Simulation summary

Formula  Space group  Case  Theory  Remark  Result
MgZnTe2  Pmn21  electrons  r2SCAN + SOC  -  Seebeck coefficient at 300 K (doping 1e+18 per cm³) -263 μV/K; Seebeck coefficient at 300 K (doping 1e+19 per cm³) -100 μV/K; Seebeck coefficient at 300 K (doping 1e+20 per cm³) -53 μV/K
tetragonal tungstic oxide  P4/ncc  electrons as charge carriers  r2SCAN + SOC  -  Seebeck coefficient at 300 K (doping 1e+18 per cm³) -517 μV/K; Seebeck coefficient at 300 K (doping 1e+19 per cm³) -319 μV/K; Seebeck coefficient at 300 K (doping 1e+20 per cm³) -125 μV/K; Seebeck coefficient at 300 K (doping 1e+21 per cm³) -16 μV/K
trigonal SrCa2As2  P-3m1  p-type transport  HSE06 + SOC  -  Seebeck coefficient at 300 K (doping 1e+18 per cm³) 497 μV/K; Seebeck coefficient at 300 K (doping 1e+19 per cm³) 302 μV/K; Seebeck coefficient at 300 K (doping 1e+20 per cm³) 128 μV/K; Seebeck coefficient at 300 K (doping 1e+21 per cm³) 42 μV/K
NdZnSbO  P4/nmm  holes  DFT-HSE06  -  Seebeck coefficient at 300 K (doping 1e+18 per cm³) 595 μV/K; Seebeck coefficient at 300 K (doping 1e+19 per cm³) 397 μV/K; Seebeck coefficient at 300 K (doping 1e+20 per cm³) 204 μV/K; Seebeck coefficient at 300 K (doping 1e+21 per cm³) 51 μV/K
Tl2ZrS3  P21/m  electrons  HSE06 + SOC  -  Seebeck coefficient at 300 K (doping 1e+18 per cm³) -511 μV/K; Seebeck coefficient at 300 K (doping 1e+19 per cm³) -317 μV/K; Seebeck coefficient at 300 K (doping 1e+20 per cm³) -156 μV/K; Seebeck coefficient at 300 K (doping 1e+21 per cm³) -57 μV/K
thortveitite-type Mg2As2O7  C2/m  electrons  r2SCAN + SOC  -  Seebeck coefficient at 300 K (doping 1e+18 per cm³) -383 μV/K; Seebeck coefficient at 300 K (doping 1e+19 per cm³) -194 μV/K; Seebeck coefficient at 300 K (doping 1e+20 per cm³) -59 μV/K
tetradymite Bi2Te2S  -  p-type transport  HSE06 + SOC  -  Seebeck coefficient at 300 K (doping 1e+18 per cm³) 399 μV/K; Seebeck coefficient at 300 K (doping 1e+19 per cm³) 244 μV/K; Seebeck coefficient at 300 K (doping 1e+20 per cm³) 107 μV/K; Seebeck coefficient at 300 K (doping 1e+21 per cm³) 34 μV/K
CaIrO3-type magnesium metagermanate  -  electrons as charge carriers  HSE06 + SOC  -  Seebeck coefficient at 300 K (doping 1e+18 per cm³) -344 μV/K; Seebeck coefficient at 300 K (doping 1e+19 per cm³) -160 μV/K; Seebeck coefficient at 300 K (doping 1e+20 per cm³) -45 μV/K
rhombohedral Ba4Ta2WO12  R3m  electrons as charge carriers  HSE06 + SOC  -  Seebeck coefficient at 300 K (doping 1e+18 per cm³) -557 μV/K; Seebeck coefficient at 300 K (doping 1e+19 per cm³) -359 μV/K; Seebeck coefficient at 300 K (doping 1e+20 per cm³) -168 μV/K; Seebeck coefficient at 300 K (doping 1e+21 per cm³) -48 μV/K
cinnabar-type HgSe  P3221  holes  r2SCAN + SOC  The undoped crystal's own electrons and holes change the coefficient by 10 μV/K or more up to 10¹⁸ per cm³ at 900 K, and the second set's often at heavier doping and lower temperature too. Those values hang on the gap, and on giving electrons and holes the same relaxation time. r2SCAN usually makes a gap too narrow. HSE06 gives these bands a gap of 1.40 eV  Seebeck coefficient at 300 K (doping 1e+18 per cm³) 627 μV/K; Seebeck coefficient at 300 K (doping 1e+19 per cm³) 429 μV/K; Seebeck coefficient at 300 K (doping 1e+20 per cm³) 233 μV/K; Seebeck coefficient at 300 K (doping 1e+21 per cm³) 71 μV/K
orthorhombic SrAl2Se4  Cccm  p-type transport  HSE06 + SOC  -  Seebeck coefficient at 300 K (doping 1e+18 per cm³) 615 μV/K; Seebeck coefficient at 300 K (doping 1e+19 per cm³) 417 μV/K; Seebeck coefficient at 300 K (doping 1e+20 per cm³) 225 μV/K; Seebeck coefficient at 300 K (doping 1e+21 per cm³) 64 μV/K
orthorhombic Ba4BiInO8  Cmmm  p-type transport  HSE06 + SOC  -  Seebeck coefficient at 300 K (doping 1e+18 per cm³) 628 μV/K; Seebeck coefficient at 300 K (doping 1e+19 per cm³) 430 μV/K; Seebeck coefficient at 300 K (doping 1e+20 per cm³) 236 μV/K; Seebeck coefficient at 300 K (doping 1e+21 per cm³) 70 μV/K
trigonal PbBAsO5  P31  electrons as charge carriers  r2SCAN + SOC  -  Seebeck coefficient at 300 K (doping 1e+18 per cm³) -585 μV/K; Seebeck coefficient at 300 K (doping 1e+19 per cm³) -388 μV/K; Seebeck coefficient at 300 K (doping 1e+20 per cm³) -198 μV/K; Seebeck coefficient at 300 K (doping 1e+21 per cm³) -50 μV/K
Ba3ZrSn2O9  P-3m1  electrons  r2SCAN + SOC  -  Seebeck coefficient at 300 K (doping 1e+18 per cm³) -362 μV/K; Seebeck coefficient at 300 K (doping 1e+19 per cm³) -176 μV/K; Seebeck coefficient at 300 K (doping 1e+20 per cm³) -51 μV/K
Ba2PN3  P-1  electrons  r2SCAN + SOC  -  Seebeck coefficient at 300 K (doping 1e+18 per cm³) -528 μV/K; Seebeck coefficient at 300 K (doping 1e+19 per cm³) -333 μV/K; Seebeck coefficient at 300 K (doping 1e+20 per cm³) -162 μV/K; Seebeck coefficient at 300 K (doping 1e+21 per cm³) -52 μV/K
triclinic Ba4Si2Te5Se3  P1  electrons as charge carriers  HSE06 + SOC  -  Seebeck coefficient at 300 K (doping 1e+18 per cm³) -530 μV/K; Seebeck coefficient at 300 K (doping 1e+19 per cm³) -332 μV/K; Seebeck coefficient at 300 K (doping 1e+20 per cm³) -147 μV/K; Seebeck coefficient at 300 K (doping 1e+21 per cm³) -29 μV/K